r2SCAN meta-GGA gives hexagonal Lu₂CBi (space group P6₃/mmc) a theoretical density of 11.34 g cm⁻³, an energy above the lowest-energy combination of other phases of -34 meV atom⁻¹, an E_coh per atom of 5.39 eV per atom and a Fermi-level density of states of 0.23 per eV per atom.
r2SCAN meta-GGA predicts that monoclinic Sc₄TaN₅ (space group C2/m) has an E_form of -2.04 eV per atom.
r2SCAN meta-GGA predicts that Nb2Co3Si (space group P63/mmc) has a theoretical density of 8.58 g cm⁻³, an energy above the lowest-energy combination of other phases of 32 meV atom⁻¹, an E_coh per atom of 5.64 eV per atom and a Fermi-level density of states of 0.97 per eV per atom.
HSE06, on the structure from r²SCAN+U gives monoclinic Ba₂VO₄ (space group P2₁/c) an electronic part of the relative permittivity (ε_el) of 3.70.
r2SCAN meta-GGA predicts that tetragonal Ag₃Hg₂In₃Te₈ (space group P4̄) has a r2SCAN Boltzmann-transport lattice thermal conductivity κ_l along the best-conducting direction at 300 K of 0.90 W/mK.
r²SCAN+DMFT at 600 K with no U on the anions, paramagnetic, at long wavelengths gives monoclinic VP₂O₇ (space group P2₁) a static electronic refractive index (DFT+DMFT) of 1.932.
r²SCAN with the gap of HSE06, with independent particles gives monoclinic Sc₂GeO₅ (space group C2/c) a film k at 365 nm of 0.00 and a film n at 365 nm of 1.97.
r²SCAN+rVV10 predicts that trigonal LiZr₃Te₆ (space group P3̄m1) has a calculated band gap of 0.00 eV.
Boltzmann equation in r²SCAN, with Hf's mass set to 91.2 predicts that monoclinic ordered Hf₀.₅Zr₀.₅O₂ (space group P2₁/c) (temperature: 300, mass of: Hf, mass: 91.2) has a coherence fraction κ_C/(κ_P + κ_C) at 300 K from r2SCAN BTE calculations with one element's mass modified of 3.71 %, a four-phonon contribution to the total scattering rate of heat-carrying phonons at 300 K with one element's mass modified (BTE, r2SCAN) of 5.7 %, a Λ_50 at 300 K (phonon BTE, r2SCAN, mass of one element changed) of 29.6 nm, a κ_ph,a (300 K, r2SCAN BTE, modified mass for one atomic species) of 17.04 W/mK, a b-direction κ_ph at 300 K from the Peierls–Boltzmann equation at the r²SCAN level, with one element assigned a different atomic mass of 15.17 W/mK and a lattice thermal conductivity along the c axis at 300 K (BTE, r2SCAN, one element's mass modified) of 17.65 W/mK.
r2SCAN meta-GGA predicts that the (112̄0) face of gamma-molybdenum monocarbide (space group P6̄m2) has a surface energy of 3.57 J m⁻².
r²SCAN+rVV10 predicts that CsCd2Cl5 (space group P21/m) (no spin) has a theoretical density of 3.96 g cm⁻³ and an E_coh per atom of 2.87 eV per atom.
r2SCAN meta-GGA gives monoclinic Ag₂HgGeS₄ (space group Pc) a net magnetization of 0.00 Bohr magnetons per atom.